{"formula": "wurtzite gallium(III) nitride", "sg": "P6₃mc, No. 186", "case": "P–Li complex (P_N–Li_Ga), in its lowest form at each charge", "xc": "r²SCAN", "remark": "not checked against measurements", "(1−/2−) level relative to the valence band maximum [eV]": 1.52, "dε(-1/-2)/dP, referenced to the VBM [meV/GPa]": 12, "d(EC − ET)/dp, -1/-2 level [meV/GPa]": 24}
{"formula": "beta-Ga2O3", "sg": "C2/m", "case": "vacancy of Ga next to interstitial H, on the Ga site with 4 O neighbours at a mean 1.84 Å, net spin 1 μB at charge -1 and 0 μB at charge -2, in a metastable form at charge -2", "xc": "DD-r²SCAN", "(1−/2−) level relative to the valence band maximum [eV]": 3.08, "(1−/2−) level's depth below the conduction band minimum [eV]": 2.46}
{"formula": "ordered Hf₀.₅Zr₀.₅O₂", "sg": "P2₁, No. 4", "case": "Rh atom occupying a Hf lattice site (Rh_Hf), an ordered alloy", "xc": "r²SCAN with HSE06 band edges", "remark": "not converged with the cell's size; less sure for a partly filled d or f shell; a charge may not be stable; the carriers may be the host's own; the host's gap may be too narrow", "(3+/2+) level relative to the valence band maximum [eV]": 0.02, "(3+/2+) level's depth below the conduction band minimum [eV]": 5.69}
{"formula": "fluorite calcium fluoride", "case": "Pd at an interstitial site (Pdᵢ)", "xc": "r²SCAN with HSE06 band edges", "remark": "a lower state may be missing; less sure for a partly filled d or f shell; the host's gap may be too narrow", "(1+/0) level relative to the valence band maximum [eV]": 5.13, "(1+/0) level's depth below the conduction band minimum [eV]": 4.31, "(0/2−) level relative to the valence band maximum [eV]": 7.70, "(0/2−) level's depth below the conduction band minimum [eV]": 1.74}
{"formula": "hexagonal La2O3", "sg": "P-3m1", "case": "Cu on La's site, net spin 1 μB at charge -1 and 0 μB at charge -2", "xc": "DD-r²SCAN", "remark": "it has rearranged away from the named sites", "(1−/2−) level relative to the valence band maximum [eV]": 3.16, "(1−/2−) level's depth below the conduction band minimum [eV]": 2.87}
{"formula": "diamond cubic Si", "sg": "Fd-3m", "case": "Au on Si's site next to interstitial Na, in its lowest form at each charge", "xc": "r²SCAN", "remark": "the spin is unsure", "(0/1−) level relative to the valence band maximum [eV]": 0.59, "dε(0/-1)/dP, referenced to the VBM [meV/GPa]": 6, "d(EC − ET)/dp, 0/-1 level [meV/GPa]": -24}
{"formula": "tetragonal BTO", "sg": "P4mm, No. 99", "case": "Pd at an interstitial site (Pdᵢ)", "xc": "HSE", "remark": "the perfect host is probably unstable at 0 K; a lower state may be missing; less sure for a partly filled d or f shell; the host's gap is unsure; this method missed its lab check", "(2+/1+) level relative to the valence band maximum [eV]": 2.93, "(2+/1+) level's depth below the conduction band minimum [eV]": 0.42, "(1+/0) level relative to the valence band maximum [eV]": 3.22, "(1+/0) level's depth below the conduction band minimum [eV]": 0.13}
{"formula": "4H-silicon carbide", "case": "Ga–B complex (Ga_Si–B_C), in its lowest form at each charge", "xc": "HSE", "remark": "not checked against measurements", "(0/1−) level relative to the valence band maximum [eV]": 1.10, "dε(0/-1)/dP, referenced to the VBM [meV/GPa]": 1, "d(EC − ET)/dp, 0/-1 level [meV/GPa]": 2}
{"formula": "ordered In₀.₅Al₀.₅P", "sg": "P4̄m2, No. 115", "case": "O atom occupying a P lattice site (O_P)", "xc": "r²SCAN with HSE06 band edges", "remark": "this method missed its lab check", "(1+/1−) level relative to the valence band maximum [eV]": 1.04, "(1+/1−) level's depth below the conduction band minimum [eV]": 1.22}
{"formula": "CO_Se in free-standing monolayer 1T-PtSe₂", "xc": "dielectric-dependent range-separated hybrid r²SCAN", "remark": "an unsure charge correction; such values missed their lab check", "(2+/1+) level relative to the valence band maximum [eV]": -0.18, "(2+/1+) level's depth below the conduction band minimum [eV]": 2.66, "(+2/+1) charge transition level relative to the vacuum level [eV]": -6.63}
{"formula": "Mg3CdTe4", "sg": "P-43m", "case": "Hf on Cd's site, an ordered alloy", "xc": "r²SCAN+rVV10 with HSE06 band edges", "remark": "spin-orbit coupling matters here, and is left out; less sure for a partly filled d or f shell; the host's gap may be too narrow", "(2+/1+) level relative to the valence band maximum [eV]": 1.48, "(2+/1+) level's depth below the conduction band minimum [eV]": 1.27, "(1+/0) level relative to the valence band maximum [eV]": 2.29, "(1+/0) level's depth below the conduction band minimum [eV]": 0.46}
{"formula": "cubic boron nitride", "case": "native B interstitial (Bᵢ), net spin 0 μB at charge +3 and 1 μB at charge +2", "xc": "DD-r²SCAN", "remark": "one charge is never the lowest (negative U)", "(3+/2+) level relative to the valence band maximum [eV]": 3.43, "(3+/2+) level's depth below the conduction band minimum [eV]": 3.25}
{"formula": "c-indium(III) oxide", "case": "Zn–Mg complex (Zn_In–Mg_In), in its lowest form at each charge", "xc": "DD-r²SCAN", "remark": "the pair may not be bound; its two charges lie on unlike sites or axes; not checked against measurements", "(0/2−) level relative to the valence band maximum [eV]": 2.12, "dε(0/-2)/dP, referenced to the VBM [meV/GPa]": 4, "d(EC − ET)/dp, 0/-2 level [meV/GPa]": 31}
{"formula": "monoclinic HfO2", "sg": "P21/c", "case": "Si on Hf's site next to Sn on Hf's site, in its lowest form at each charge", "xc": "DD-r²SCAN", "remark": "not checked against measurements", "(1+/0) level relative to the valence band maximum [eV]": 1.21, "dε(+1/0)/dP, referenced to the VBM [meV/GPa]": -2, "d(EC − ET)/dp, +1/0 level [meV/GPa]": 9}
{"formula": "zircon-type hafnium orthosilicate", "case": "N–La complex (N_O–La_Hf), in its lowest form at each charge", "xc": "r²SCAN", "remark": "the pair may not be bound; not checked against measurements", "(1−/2−) level relative to the valence band maximum [eV]": 2.26, "dε(-1/-2)/dP, referenced to the VBM [meV/GPa]": 12, "d(EC − ET)/dp, -1/-2 level [meV/GPa]": 13}
{"formula": "theta-aluminum oxide", "sg": "C2/m, No. 12", "case": "Mg atom occupying an Al lattice site (Mg_Al), on the Al site with 6 O neighbours at a mean 1.93 Å, net spin 1 μB at charge 0 and 0 μB at charge -1", "xc": "r²SCAN", "remark": "depends on the cell's size; this method missed its lab check", "(0/1−) level relative to the valence band maximum [eV]": 0.24, "(0/1−) level's depth below the conduction band minimum [eV]": 5.33, "measured": "Al2O3 (phase not stated): defect level above the valence band 0.7 eV (for Mg, acceptor, Al site, hole emission energy, thermal annealing kinetics), defect level above the valence band 0.7 eV (for Mg, acceptor on Al site, hole release energy)"}